Formula; System; Method; Remark; ¹⁷O quadrupole coupling C_Q (eQV_zz/h) [MHz]
amorphous In-Ga-Zn oxide (In:Ga:Zn = 2:1:3); O atom (bonded to 3 In and 1 Zn at 2.00 to 2.27 Å), defect-free, quenched sample 3; LAK on r2SCAN geometries; "such values missed their lab check; a learned potential made the glass"; 3.85